Simulation summary

crystal; space group; system; method; remark; result
gaseous FeOF2; -; name: difluorooxoiron; CCSD(T)//ωB97X-D3(BJ); "not checked against measurements; a ground state's spin is unsure"; adiabatic ionization energy 11.81 eV
one Zn atom on free-standing pristine monolayer 1T-ZrS2; -; where it lands, in a periodic sheet of 48 atoms; r²SCAN+rVV10; the spin state depends on the k-mesh; "E_HOMO vs. vacuum level on the side with the atom -5.05 eV; energy of the lowest unoccupied state referenced to the atom-side vacuum level -4.98 eV"
bare W(110); -; reaction RuCp2 → Ru(C5H5)* + C5H5* (RuCp2 = bis(cyclopentadienyl)ruthenium), 1.13 nm² cell; r²SCAN+rVV10; "this method missed its lab check on barriers; a higher saddle may lie on the way; crowded by its periodic images"; "transition-state energy relative to the separated reactants -3.63 eV; highest energy barrier from a minimum lying on the path itself 0.54 eV"
dissociation of adsorbed CH3CCH into CH3CC* and H* on Si-terminated t-MoSi2(112) (tetragonal); -; -; rev-vdW-DF2; "not checked against measurements; the surface itself rearranges"; reaction energy at infinite separation of the adsorbed species -0.28 eV
gaseous TeCl4; -; name: tellurium tetrachloride; ωB97M-V without VV10//ωB97X-D3(BJ); not checked against measurements; electronic contribution to the mean static polarizability 15.5 Å^3
aqueous conversion of [In(C2H3O2)2(H2O)4]⁺ (octahedral, singlet, ligand bound by 2 carboxyl O) to [In(C2H3O2)2(H2O)3]⁺ (pentagonal bipyramidal, singlet, ligand bound by 4 carboxyl O); -; "balanced by liquid water; ligand, in any protonation state: acetate"; PBE0-D3(BJ)/SMD//B3LYP-D4 with no outer waters; not checked against measurements; change in standard Gibbs free energy at 25 °C -5.8 kJ mol⁻¹
additional Cl atom in a-Ru50Ta50; -; in one cell, at the highest saddle of the easiest endless path, with nearby atoms Ru 2.24, Ta 2.32, Ta 2.36, Ta 2.37, Ru 2.68, Ta 2.92 Å away, without zero-point energy; PBEsol on rescaled r²SCAN geometries; "not checked against measurements; a site's energy may be too low, if the glass itself settled; an unconverged hop may be higher; for H in metallic glasses such barriers are mostly above the measured ones; a learned potential made the glass"; diffusion activation energy ED 2.08 eV
gaseous WOBr3; -; partial pressure 10 Pa in 100 Pa of N2; unimolecular rate theory on CCSD(T)//PBE0-D3(BJ); "the same calculation in ωB97M-V missed its lab check on main-group rates; a ground state's spin is unsure"; "upper-limit log10 k_tot (k_tot in s⁻¹), single-step unimolecular dissociation, all channels, 100 °C -25.8; upper-limit log10 k_tot (k_tot in s⁻¹), single-step unimolecular dissociation, all channels, 200 °C -17.2; upper-limit log10 k_tot (k_tot in s⁻¹), single-step unimolecular dissociation, all channels, 300 °C -11.7; upper-limit log10 k_tot (k_tot in s⁻¹), single-step unimolecular dissociation, all channels, 400 °C -8.1; temperature for an upper-limit total one-step unimolecular decomposition rate of 0.01 s⁻¹ 695 °C"
low quartz (silica); -; Nb at the Si position, q = 0, S = 1/2, approximately C2 symmetry; DD-PBE0 on HSE06 geometries; -; "total spin-up minus spin-down population of the Nb atoms 0.78 electrons; total spin-up minus spin-down population of the O atoms 0.21 electrons; total spin-up minus spin-down population of the Si atoms 0.01 electrons"
reaction [CrO2(OH)2] + Cl⁻ + H⁺ ⇌ [CrO2Cl(OH)] + H2O in aqueous solution; -; -; LC-ωPBE-D3(BJ)/SMD//B3LYP-D4 with no outer waters and a literature proton hydration energy; not checked against measurements, and ωB97M-V/SMD's mean absolute error on binding constants is 8.1 log units; log K at 25 °C 4.8
silicon (Si); Fd-3m; substitutional Au on the Si site at the 30° Shockley partial dislocation, Burgers vector 1/6⟨112⟩, line along ⟨110⟩, glide plane (111), core structure: glide set, with its core atoms paired along the line, one defect per 15.4 Å of line; r²SCAN; this method missed its lab check; "defect–dislocation interaction energy, attraction counted as positive, Fermi energy 0.14 eV above the valence band edge 1.28 eV; defect–dislocation interaction energy, attraction counted as positive, Fermi energy 0.73 eV above the valence band edge 1.51 eV"
dissociative electron attachment to gas-phase CHF2OCH3 yielding F⁻ and CH3OCHF; -; parent molecule: difluoromethyl methyl ether; PBE0-D3(BJ)//ωB97X-D3(BJ); not checked against measurements; 0 K thermochemical limit for the reaction 1.94 eV
adsorbed Au cluster of size n = 4 on Rh(111); -; most stable flat-lying geometry; PBEsol; -; "shortest Au-Au distance in the cluster 2.77 angstrom; min. distance to a surface rhodium atom 2.66 angstrom; net Bader charge of the cluster -0.45 e; total Hirshfeld spin moment of the cluster 0.0 μB; adhesion energy from a single-point free-cluster reference at the supported geometry (positive if bound) 7.70 eV"
wurtzite BeO; P63mc; interstitial As, in the lowest form on its migration path; r²SCAN; "a rival form or path lies close; not checked against measurements"; "relaxation volume ΔV_rel of the -1 charge state, Fermi energy at the valence band edge 28.6 Å^3; relaxation volume for q = -1, EF at the CBM 20.7 Å^3"
sphalerite-type Al0.75Sc0.25N with Gd occupying 2.08% of the cation sublattice; -; zero stress, one Al35Sc12GdN48 special quasirandom structure (SQS); r²SCAN; not checked against measurements; energy relative to the wurtzite phase 106.8 meV per formula unit
gas-phase reaction Al(CH3CH(CH3)O)(CH3)2 + SiH(OSiH3)3 → Al(Si(OSiH3)3)(CH3)2 + CH3CH(CH3)OH; -; "second reactant: a molecular model of a hydride; surface modeled: silica"; ωB97M-V//ωB97X-D3(BJ); another of the model's groups binds in the highest saddle, which may lie too low; "κ_Eckart (highest TS, 100 °C) 1; κ_Eckart (highest TS, 200 °C) 1; κ_Eckart (highest TS, 300 °C) 1; κ_Eckart (highest TS, 400 °C) 1"
tantalum nitride (TaN); P-6m2; Ag in solid solution, element-rich limits at μi = μi(pure element) or where a vacancy formation energy reaches zero, other compounds neglected; PBEsol on r²SCAN geometries; the same calculation in r2SCAN missed its lab check; "Q (V_Ta mechanism, equilibrium, Ta-rich, from the most stable site) 6.20 eV; equilibrium Ea for Ta-vacancy-assisted diffusion from the ground-state site, N-rich 3.53 eV"
Zr(NEtMe)4 adsorbed on β-Si3N4(0001) with 6.0 F and 6.0 NH per nm²; -; intact molecule, surface coverage 0.67 nm^-2; r²SCAN+rVV10; -; "sum of the net atomic Bader charges over the adsorbate 0.05 e; vacuum level shift upon adsorption -0.13 eV"
phosphosilicate glass with one P to eight Si (modelled as Si32P4O74); -; reaction Si-O + HBr → Si-Br + H-O of one molecule with one Si-O bond, at the bond with the lowest transition state found; rev-vdW-DF2 on r²SCAN+rVV10 geometries; "barely checked against measurements; the glass is a bond-switching model; probably about 0.2 eV too low, to judge by coupled cluster on molecules"; activation energy relative to the molecule's lowest-energy state next to the bond 0.84 eV
the gas-phase dissociation BMe(NEt2) → B(NEt2) + CH3; -; -; r²SCAN-D4//ωB97X-D3(BJ); not checked against measurements; D_0 3.07 eV
interstitial C at the coincidence interface of CoAl(110) with Si-terminated 3C-SiC(111); -; one solute atom per 0.90 nm², matched at 8:11 surface cells, rotated by 12.4°, SiC strained by 3.1% and -3.3%; r²SCAN; "not checked against measurements; an idealized interface, with no sites tried inside the SiC; the host has moments that may be an artifact; may not be fully relaxed; the interface was relaxed in a higher electronic state; includes a transfer of charge that parted faces wouldn't have"; E_seg^FS, interstitial solute from bulk CoAl to the SiC fracture surface (negative = bound) -2.86 eV
a-InGaZnO (In:Ga:Zn = 1:4:1); -; "O atom (neighbours Ga at 1.82 Å (which has 4 O), Ga at 1.88 Å (4 O), Zn at 1.99 Å (4 O); H at 2.27 Å; 2.27 Å from the defect) at interstitial H (charge -1; as H on metal; nearest metals Ga at 1.6 Å, Ga at 1.7 Å, Ga at 2.9 Å, Ga at 3.1 Å and Ga at 3.2 Å)"; HSE06 on r²SCAN geometries; "such values missed their lab check; a learned potential made the glass; usually not the lowest form at this charge; the sign means little, as η is near 1"; "nuclear quadrupole coupling constant C_Q of ¹⁷O -5.35 MHz; electric field gradient asymmetry parameter 0.98"
(10-15)[1-210] STGB in hcp Os; -; -; r²SCAN; not checked against measurements; work of separation, W_sep 5.18 J m-2
molybdenum phosphide (MoP); P-6m2; substrate-free layer, 0.8 nm thick, parallel to the (0001) plane, 5 atomic layers, Mo-terminated on both sides, ordered F adlayer of 5.5 atoms/nm² on the top surface; r²SCAN; -; "F height above the topmost atom of the film 1.45 angstrom; minimum distance between adsorbed F and its nearest Mo neighbor 2.23 angstrom"